* Ge1 In1 Sb1 Se1 (space group P3m1, trigonal): rVV10 elastic modulus C44 16.35 GPa, Voigt-Reuss-Hill Poisson ratio ν_VRH 0.276
* As1 B4 P2 Sb1 (space group P-4m2, tetragonal): PET-OMat-S (machine-learned potential) elastic modulus C44 132.1 GPa, Voigt-Reuss-Hill Poisson ratio ν_VRH 0.158, empirical Vickers hardness estimate 17.33 GPa, vL (polycrystal) 7.891 km/s, transverse wave speed cT in a polycrystalline solid 5.027 km/s, Debye temperature from elastic constants 686.0 K
* SnMoO4 (space group I41md): MACE-MPA-0 (machine-learned potential) (remark: not the ground state) elastic modulus C44 73.56 GPa, Voigt-Reuss-Hill Poisson ratio ν_VRH 0.336, vL (polycrystal) 7.022 km/s, transverse wave speed cT in a polycrystalline solid 3.491 km/s, Debye temperature from elastic constants 502.8 K
* Hf2 N1 Zn1 (space group R-3m, rhombohedral): PET-OMat-S (machine-learned potential) elastic modulus C44 80.32 GPa, Voigt-Reuss-Hill Poisson ratio ν_VRH 0.250, vL (polycrystal) 4.571 km/s, transverse wave speed cT in a polycrystalline solid 2.638 km/s, Debye temperature from elastic constants 348.8 K
* Cd3Mg4S6Se (space group R3m): PET-MAD-S 1.6 (machine-learned potential) elastic modulus C44 15.73 GPa, Voigt-Reuss-Hill Poisson ratio ν_VRH 0.358, vL (polycrystal) 4.861 km/s, transverse wave speed cT in a polycrystalline solid 2.288 km/s, Debye temperature from elastic constants 264.6 K
* ordered Hg0.25Zn0.75S0.5Te0.5 (space group P3m1, trigonal): DFT-PBEsol elastic modulus C44 16.51 GPa, Voigt-Reuss-Hill Poisson ratio ν_VRH 0.336, vL (polycrystal) 3.695 km/s, transverse wave speed cT in a polycrystalline solid 1.837 km/s, Debye temperature from elastic constants 210.3 K
* FeSi (iron monosilicide) (space group Pm-3m, cubic), 6 GPa: DFT-PBEsol elastic modulus C44 124.2 GPa, Voigt-Reuss-Hill Poisson ratio ν_VRH 0.293, vL (polycrystal) 8.226 km/s, transverse wave speed cT in a polycrystalline solid 4.452 km/s, Debye temperature from elastic constants 687.0 K; vs lab value: FeSi (ε, P213) at ambient pressure: Debye temperature 494 K (powder, 300 to 850 K, from temperature dependence of Mössbauer absorption area, Mössbauer f-factor)
* Ge2 Si1 Sn3 (space group I-4m2, tetragonal): rev-vdW-DF2 elastic modulus C44 36.09 GPa, Voigt-Reuss-Hill Poisson ratio ν_VRH 0.234, empirical Vickers hardness estimate 4.426 GPa, vL (polycrystal) 4.136 km/s, transverse wave speed cT in a polycrystalline solid 2.437 km/s, Debye temperature from elastic constants 259.7 K